crystal; symmetry; system; functional; remark; ρ_res [μΩ-cm]; residual electrical resistivity normalized by defect concentration [μΩ cm per % of sites]
TiSi; Pnma; randomly distributed substitutional Ti on Si sites, mean over directions with stationary atoms, defect-to-lattice-site ratio 12.0:100, or 24% of the silicon positions; r2SCAN + Kubo-Greenwood on PBEsol geometries; "not checked against measurements; may be somewhat high, as the method gives the perfect crystal a resistivity too; the host has few or slow carriers, so it may be off severalfold; run without spin, though such a defect may be magnetic; the lattice partly rebuilt itself on relaxing; a cell changed shape, which a film might not allow"; 186; 16